Within PBEsol + a Boltzmann size-effect model, IrTa (Pmma, no. 51) (single-crystalline, (001) top surface, in-plane current with I ⟂ [010], specularity parameter p = 0 at all surfaces) (remark: not checked against measurements; its bulk resistivity comes from a calculation that missed its lab check; the lattice has imaginary phonons at 295 K in one or more functionals) is found to have a square-wire resistivity at 295 K and 5 nm linewidth of 65.6 micro-ohm cm, a square-wire resistivity at 295 K and 10 nm linewidth of 55.2 micro-ohm cm and a square-wire resistivity at 295 K and 20 nm linewidth of 50.0 micro-ohm cm.
the reaction Si3H8* → SiH3SiH2SiH2* + H* on Si-terminated PtSi(011) (axes b < a < c) precovered with 5.1 F per nm² (1.58 nm² cell) was studied in optB88-vdW//rev-vdW-DF2 (remark: not checked against measurements; it may split as it lands), where its ΔE_r (each adsorbed species calculated separately) equals 0.13 eV.
Within optB88-vdW//rev-vdW-DF2, Al(CH₃CH(CH₂)CH₃)Cl₂* → Al(CH₃CH(CH₂)CH₃)Cl* + Cl* on the Al-terminated NiAl(100) surface (remark: the same calculation in rev-vdW-DF2 missed its lab check) is found to have an activation energy from the adsorbed reactant of 0.22 eV and an E_TS relative to the gas-phase reactant of -2.60 eV.
La on Hf's site in a stack of monoclinic HfO2(010) between Mo(110) electrodes (5.4 Å from the electrode's outer plane at interface 1, in the monoclinic HfO2, at a site bonded to 7 O, 9.4×10¹³ per cm²) was studied in LAK (remark: one site in one model; not checked against measurements), where its defect formation energy at the Fermi energy of the electrode relative to double-hcp lanthanum and hcp hafnium equals 1.37 eV.
Within HISS + transition-state theory with a kT/h prefactor, an O vacancy near the interface of amorphous ZrO2 on amorphous Al2O3 (0.9 Å into the amorphous Al2O3 from interface 1, total charge +2, reaction: H in the O vacancy + H on a nearby anion → the vacancy + H2) (remark: one path at one site in one model; an end point may not be fully relaxed; may include a change elsewhere in the stack; the products have a lower arrangement; not checked against measurements) is found to have a log10 k_r (s⁻¹, ZPE-corrected, T = 125 °C) of 1.4 and a log10 k_r (s⁻¹, ZPE-corrected, T = 400 °C) of 6.4.
The reaction Si-N + H2 → Si-H + H-N of one molecule with one Si-N bond in amorphous phase of Si₄O₅N₂ (one typical site, r(Si–N) = 1.73 Å, CN of attacked Si = 2 O + 2 N, CN of leaving N = 3 Si, θ(Si–N–Si) = 131°, 131° from the reacting bond) was studied in r2SCAN+rVV10 (remark: this method missed its lab check on reaction energies; a learned potential made the glass; the attacked bond doesn't fully break), where its ΔG_r (T = 25 °C, p_i = 1 bar for every gas) equals 2.08 eV, its ΔG_r (T = 400 °C, p_i = 1 bar for every gas) equals 2.59 eV and its ΔG_r (T = 900 °C, p_i = 1 bar for every gas) equals 3.28 eV.
Within PBEsol on r2SCAN geometries, interstitial Ni in amorphous GeS₂ (defect charge 0, ensemble average over cells) (remark: not checked against measurements; a learned potential made the glass; the guest binds to a flaw of the glass in some cells; charge or spin leaves the guest in some cells; an electronic state is unsure) is found to have an activation barrier for moving 10 Å from the ground-state site of 1.60 eV.
Within binary-encounter-Bethe (BEB) theory on G0W0 levels//ωB97X-D3(BJ), gaseous HfCl2(NEt2) (name: dichloro(diethylamido)hafnium) (remark: not checked against measurements) is found to have a peak value of the total electron ionisation cross-section Q_ion of 25.7 Å² and a peak position of the electron-impact ionization cross section of 70 eV.
a free-standing (101) film of 8 cation layers cut from polar orthorhombic (Pca21) HfO2 (polar axis c, with 2 H2O taken up on each face and 1 × (H⁺ taken off on the positive face and H⁺ added on the negative face) per 36 Å² cell) was studied in PBEsol on r2SCAN+rVV10 geometries (remark: not checked against measurements; the bare film is only metastable), where its H₂O adsorption energy per cell relative to the bare film (negative = favorable) equals -8.081 eV.
Within r²SCAN, (0001) cleavage with Y replacing Ru atoms at the fracture plane in ruthenium (Ru) (P6₃/mmc, no. 194) (Y areal density 3.95 nm⁻², i.e. 1 per 4 in-plane primitive cells, uncharged cell, interlayer spacing 2.13 Å at the cut) (remark: this method missed its lab check) is found to have a change in relaxed cleavage energy per yttrium atom (energy of segregation from the crystal to the cleaved surface, negative means embrittlement) of -2.77 eV and a relative change in relaxed work of separation with respect to the pure crystal of -30.5 %.
Within r2SCAN-D4//ωB97X-D3(BJ), gas-phase ligand exchange between TiH₃F and BH₃ to form TiH₄ and BH₂F (remark: not checked against measurements) is found to have an enthalpy of reaction at 298 K of 104.4 kJ/mol.
Pb on Si's site in β-Si3N4 (P63/m) (neutral, 1e20 defects/cm³, averaged over directions) was studied in r2SCAN + T-matrix and Boltzmann transport (remark: this method missed its lab check; this method makes the pure crystal's conductivity far too high), where its LTC at room temperature with a 20 nm boundary MFP equals 16.5 W m⁻¹ K⁻¹, its LTC at room temperature with a 100 nm boundary MFP equals 28.0 W m⁻¹ K⁻¹ and its LTC at room temperature with a 1000 nm boundary MFP equals 37.8 W m⁻¹ K⁻¹.
Interstitial N adjacent to S at a substitutional site in silicon (Si) (charge 0, spin 1/2, about Cs symmetry, nucleus: Si with 4 Si at 2.36 to 2.37 Å, 3.8 Å from the atom with the most spin, mean of 2 alike) was studied in HSE (remark: the cell is far too small for this state; the isotropic part lacks core polarization), where its isotropic hyperfine interaction with the ²⁹Si nucleus equals -22.3 MHz and its ²⁹Si anisotropic hyperfine parameter b (with A∥ = a + 2b) equals -0.96 MHz.
Within PBEsol at r2SCAN's lattice, O-site C adjacent to O-site C in ordered Hf₀.₅Zr₀.₅O₂ (Pc, no. 7) (C1-symmetry defect of charge +4 at a 4-fold coordinated oxygen site, polar orthorhombic structure with alternating (001) layers of hafnium and zirconium) (remark: the structure may be metastable in r2SCAN) is found to have a d(C–C) at the defect of 1.354 Å.
Within rev-vdW-DF2, RuCl2(CO)3 adsorbed on Al-terminated RuAl(100) precovered with 14.9 Al per nm² (1.61 nm² cell) (remark: this method missed its lab check on clean surfaces; the surface itself rearranges; it may split as it lands; an adsorbed state may be short-lived; the layer is metastable; the clean surface's cell may differ in width) is found to have a change in adsorbate binding energy from the clean surface (positive = weakened, negative = strengthened) of 0.28 eV.
A Ga atom (bonded to 2 O at 1.87 to 2.07 Å and 2 N at 1.96 to 1.97 Å; 2.6 Å from the defect's centre; 0.5 Å into the GaN from the interface at the Ga face (0001) of GaN) at an N vacancy with added 2 F (charge +1; 1.1 Å into the GaN from the interface at the Ga face (0001) of GaN) in a stack of (0001) GaN capped with Al₂O₃ was studied in r2SCAN ΔSCF on HSE06 geometries (remark: atoms' shifts narrowly missed their lab check; one small model of the interface; the glass has partly ordered; includes a wider rearrangement of the stack), where its E_B(Ga 2p, with defect) − E_B(Ga 2p, same atom without defect) equals 0.74 eV.
Within HSE, migration of the Co interstitial in fluorite calcium fluoride (path: the lowest for long-range travel, charge +1) (remark: the supercell may bias an open shell's anisotropy; not checked against measurements) is found to have a minimum eigenvalue of ΔP_ij = P_ij(saddle) − ⟨P_ij(ground state)⟩, averaged over orientations, P being the elastic dipole tensor (positive for expansion) of 1.0 eV, a ΔP_2 (ΔP_1 ≤ ΔP_2 ≤ ΔP_3), principal values of the saddle-point elastic dipole minus the orientation-averaged ground-state dipole, positive = expansive of 8.6 eV and a max. principal value of the migration dipole tensor, transition state minus orientational average of the ground state (> 0 for expansion) of 14.3 eV.
Within PBEsol on rescaled r2SCAN geometries, cleavage on the (10-14) plane of AlN (P63mc) (wurtzite structure, cut between atomic planes 0.38 Å apart, with Al outermost on both sides) (remark: not checked against measurements; may be of another magnetic state; the clean faces are a reconstruction, which may need heat to form; may depend on the slab's thickness) is found to have a relaxed work of separation W_sep in the 1×1 surface cell (both surfaces combined) of 5.80 J/m².
A Zr atom (bonded to 6 O at 2.03 to 2.49 Å and 1 N at 2.06 Å; bonded to the added N; 1.4 Å into the orthorhombic Hf0.5Zr0.5O2 from the interface) at an O vacancy with added N (charge -1; 0.3 Å into the orthorhombic Hf0.5Zr0.5O2 from the interface) in a stack of amorphous SiO₂ with an orthorhombic Hf₀.₅Zr₀.₅O₂(100) overlayer was studied in HSE06 ΔSCF (remark: atoms' shifts narrowly missed their lab check; one small model of the interface; the alloy is an ordered stand-in), where its Zr 3d core-level shift from the average line within undefected orthorhombic-phase Hf₀.₅Zr₀.₅O₂ equals -0.60 eV.
Within CCSD(T) with measured sublimation enthalpies and rev-vdW-DF2's formation energy of the solid, the reaction 3 [AlCl3]2(g) + 1/2 [ScI3]2(g) + 6 H2(g) → Al3Sc(s) + 3 AlCl2I(g) + 12 HCl(g) is found to have a Δ_rH(298 K) of 16.83 eV.
The etch step (*Ge)SiHF2 → *GeH + SiF2(g) (SiF2 leaving) on (111) surface of germanium with every outermost atom terminated by a single hydrogen atom (simulation cell of 1.25 nm²) was studied in transition-state theory on HSE06-D3(BJ)//r2SCAN+rVV10 with a ωB97M-V cluster correction (remark: r2SCAN+rVV10 missed its lab check on barriers), where its log₁₀[k(25 °C)/s⁻¹] for the barrier-crossing step equals -28.9, its log₁₀[k(250 °C)/s⁻¹] for the barrier-crossing step equals -10.9 and its log₁₀[k(600 °C)/s⁻¹] for the barrier-crossing step equals -1.2.
The band of the O-H stretch of hydrogen-bonded OH bonded to two Zr (one mode per cell) at the reacting site after the step O-H* + HfCl4 → O-HfCl3* + HCl on hydroxylated monoclinic ZrO2(-111), with 4.5 bridging OH per nm² (1.3 nm² cell) was studied in GGA-PBEsol (remark: such values missed their lab check in r2SCAN+rVV10; the product may have lower forms), where its ν̃_harm equals 3483 1/cm.
Ru on Ir's site in IrAl (Pm-3m) was studied in r²SCAN, where its Bader charge on Ru equals -1.92 e, its local magnetic moment on Ru equals 0 μ_B, its relaxation volume equals -1.2 Å^3, its minimum Ru-Al distance equals 2.56 Å and its minimum Ru-Ir distance equals 3.01 Å.
Within HSE06 on r2SCAN geometries, a Ga atom (bonded to 4 O; 2.51 Å from the defect) at interstitial H (charge +1; as a hydroxyl; nearest metals Zn at 2.4 Å, Ga at 2.5 Å, Ga at 2.8 Å, Ga at 2.8 Å and Ga at 2.9 Å) in amorphous Ga-Zn oxide (Ga:Zn = 2:1) (remark: such values missed their lab check; a learned potential made the glass; includes a lasting rearrangement of the glass) is found to have a ⁷¹Ga C_Q of -14.5 MHz.